α-cristobalite SiO₂(101) with 4.9 F atoms per nm², ligand transfer F* + BBr3 → Br* + BFBr2, which hands Br to a top Si atom (originally bonded to 3 O and 1 F), 1.63 nm² cell by transition-state theory on ωB97M-V//r²SCAN+rVV10 with a CCSD(T) cluster correction (remark: r2SCAN+rVV10 missed its lab check on barriers) => log10 of the rate of crossing the barrier in s⁻¹ (from the gas at 1 Torr, per free site, 150 °C) -14.7, log10 of the rate of crossing the barrier in s⁻¹ (from the gas at 1 Torr, per free site, 250 °C) -11.8, log10 of the rate of crossing the barrier in s⁻¹ (from the gas at 1 Torr, per free site, 350 °C) -9.8, log10 of the rate constant of crossing the barrier in s⁻¹ (from the adsorbed state, 150 °C) -7.0, log10 of the rate constant of crossing the barrier in s⁻¹ (from the adsorbed state, 250 °C) -3.4, log10 of the rate constant of crossing the barrier in s⁻¹ (from the adsorbed state, 350 °C) -1.0
amorphous InGaZnO₄ with 6.9 OH/nm², reaction O-H* + O-AlMe(OiPr)* → (O)2Al(OiPr)* + CH4 (later ligand exchange; following O-H* + AlMe2(OiPr) → O-AlMe(OiPr)* + CH4; the grafted Al is bonded to two O of the surface), 1.16 nm² cell by transition-state theory on rev-vdW-DF2//r²SCAN+rVV10 (remark: r2SCAN+rVV10 missed its lab check on barriers; one patch of a glass that a learned potential made) => log10 of the rate constant of crossing the barrier in s⁻¹ (100 °C) -14.9, log10 of the rate constant of crossing the barrier in s⁻¹ (200 °C) -9.1, log10 of the rate constant of crossing the barrier in s⁻¹ (300 °C) -5.4, log10 of the rate constant of crossing the barrier in s⁻¹ (400 °C) -2.7